First-principles data

## gas-phase dissociation WF6(SMe2)⁺ (in loosely held pieces) → WF6 + Me2S⁺
ωB97M-V//ωB97X-D3(BJ) results
remark: not checked against measurements
D(0 K): 0.24 eV